Calculated properties

When a neutral In vacancy (site 1 of 2) in Cu2In2SiS6 [Cc] (44-atom cell, from the pure elements) is calculated with hybrid DFT (HSE06) (remark: doubtful: it includes the strain energy of another functional's geometry), the formation energy E_f is 3.97 eV.